Computed values

rev-vdW-DF2 predicts that the reaction Zr(N(CH3)2)3* → Zr(N(CH3)2)2* + N(CH3)2* on Al-terminated D023-ZrAl3(110) has a zirconium-nitrogen distance in the activated complex (bond being broken) of 3.39 Å, a transition-state imaginary-mode wavenumber with immobile slab atoms, sign dropped of 38 cm-1 and an E_ZPE(TS) − E_ZPE(IS) of -0.02 eV.